First-principles data

[HSE06] KAcTe2 (space group P63/mmc): calculated energy band gap = 2.4 eV
[r²SCAN+rVV10] KSr2Ir (space group R-3m): net transport spin polarization along the majority-spin direction = 0.00 %, rms Fermi velocity = 5.26 10⁵ m/s, lowest intraband plasma frequency over all polarization directions = 2.91 eV, resistivity–MFP product = 30.3 10⁻¹⁶ Ω m², ρ_0λ along the optimal transport axis = 29.8 10⁻¹⁶ Ω m², highest ρλ among the transport axes = 30.5 10⁻¹⁶ Ω m²
[Boltzmann transport at a constant relaxation time (r²SCAN's bands fitted to HSE06's, with spin-orbit coupling)] AgGe2SbTe4 (space group R-3m), temperature: 600, bands: hse06: Seebeck coefficient α (no doping, 600 K) = -7 μV/K
[r²SCAN+rVV10] NiS₂Zr (space group P3m1): ρ_calc = 5.28 g/cm3, formation energy ΔE_cp relative to the most competing phases = -4 meV per atom, cohesive energy of the solid = 5.66 eV/atom
[r²SCAN] B₅NbSc₂ (space group Pmma), (001) surface plane: surface energy per unit area = 3.3 J/m^2
[r²SCAN] As₃Cu₂PSi₂ (space group P2₁/m): net transport spin polarization along the majority-spin direction = 0.00 %, lowest intraband plasma frequency over all polarization directions = 0.73 eV, largest plasma energy ħω_p along any direction = 1.58 eV, resistivity–MFP product = 124.2 10⁻¹⁶ Ω m², ρ_0λ along the optimal transport axis = 68.8 10⁻¹⁶ Ω m², highest ρλ among the transport axes = 257.0 10⁻¹⁶ Ω m²
[r²SCAN] INaO₃ (space group Pnma), (110) surface plane, alt. termination (remark: may be polar): surface energy per unit area = 0.8 J/m^2
[r²SCAN] Br₅CaLi (space group Pnma) (remark: without LO-TO splitting): highest phonon wavenumber at q = 0 (without LO–TO splitting) = 314 cm-1